Fe1 O4 Sb1 (010) surface (Cmmm), top layer O, then FeSbO2 by r²SCAN+U => energy of filled surface states above the top of the valence band 0.15 eV, isotropic surface stress f (tensile positive) 1.9 N/m